* Ir₂CoNiSi₄ [Pm]: GGA-PBE formation energy from the elements -0.62 eV/atom
* NbP [Fm-3m]: r²SCAN (remark: doubtful: it includes the strain energy of another functional's geometry) total energy with respect to the I41md structure 407.1 meV per atom
* Pt₃Cd₃In₂ [Pmm2], [010] axis strained by -1.5%, remaining dimensions unchanged: MACE-MPA-0 (machine-learned potential) ΔE vs. the undeformed cell 1.913 meV per atom, axial stress under uniaxial loading (tensile positive) -2.245 GPa
* MgZnSn₂O₆ [R3], +1% isotropic strain within the (0001) plane: GGA-PBEsol atomic volume 11.5 A^3/atom
* Nd₂Co₁₄Sn₃ [R3m]: GGA-PBE lattice constant a 8.762 angstrom, lattice parameter c 12.59 angstrom
* InGaN₂ [P4/mmm]: PET-OMat-S (machine-learned potential) incompressibility 172 GPa
* HfSe₂, isolated sheet: GGA-PBE average nearest-neighbor distance ⟨d_NN⟩ 2.685 angstrom, thickness t measured between outermost atomic centres 3.147 angstrom, lattice constant a 3.768 angstrom, average of the 6 shortest interatomic distances from the Hf site 2.685 angstrom
* CSiO₄ [P2₁]: GGA-PBE atomic volume 10.4 A^3/atom